DFT-r2SCAN predicts that hydrogen at an interstitial site in Al<sub>2</sub>O<sub>7</sub>Si<sub>2</sub> (space group P-1) has a single-atom hydrogen binding energy in the host of -3.75 eV, a lattice volume expansion due to a single hydrogen interstitial of 3.6 Å³ and a change in total magnetic moment of the cell on adding one H atom of 1 Bohr magnetons.